{"formula": "α-Al2O3", "sg": "R-3c", "case": "defect pair of a Ca dopant on an Al site and a F dopant on an O site (Ca_Al–F_O), charge -1, spin 1/2, about C1 symmetry, nucleus: F with 1 Al at 1.72 Å and 1 Ca at 2.09 Å, part of the defect, 2.66 Å from the atom with the most spin", "xc": "r²SCAN on HSE06 geometries", "remark": "this charge is never the stable one; in a test radical the isotropic part was over 25% off the all-electron value", "a_iso(¹⁹F) [MHz]": 967, "¹⁹F axial hyperfine parameter (A∥ − a_iso)/2 [MHz]": 124}